Computed values

When tetragonal VNi2S4 in I-42m is calculated with GGA-PBEsol, the total magnetic moment per atom is 0.00 μ_B/atom.
We ran HSE06 on trigonal BiLiSe2 in P3m1 and found that its computed bandgap energy is 1.84 eV.
When ScIr2Al in Fm-3m is calculated with r²SCAN, the electrical resistivity at 300 K is 8.4 μΩ-cm.
When CaCdSn in P-62m (compare: structure) is calculated with PBEsol against the same structure, the E − E_ref (PBEsol, ref: lower-energy structure in the trial report) is 15 meV atom⁻¹.
We ran r²SCAN+rVV10 on rhombohedral Pt3HgTe2 in R-3m and found that its E_f is -0.04 eV per atom.
When FeGaAs2 in I-42d is calculated with HSE06, the computed bandgap energy is 1.36 eV.
When tetragonal chromium difluoride dioxide in P-421m is calculated with r²SCAN+rVV10, the total magnetic moment per atom is 0.00 μ_B/atom.
We ran HSE06 on monoclinic KNaN2O4 in C2/m and found that its computed bandgap energy is 4.36 eV.